Computed values

Compound & Case & Theory & Remark & Bader charge of the reacting W atom at the transition state [e] & Bader charge of the reacting C atom at the transition state [e] & Bader charge of the reacting H atom at the transition state [e] \\
\hline
bare W(110) & reaction Ru(EtCp)2 → C14H17Ru* + H* (by C-H scission; Ru(EtCp)2 = bis(ethylcyclopentadienyl)ruthenium) at a full inhibitor layer of aniline (bound by aniline → C6H6N* + ½ H2; 2.7 per nm²), less one molecule per cell,, 1.48 nm² cell & r2SCAN+rVV10 & a spectator ligand has slipped on or left its metal; an unconfirmed saddle & 0.39 & -0.46 & -0.18 \\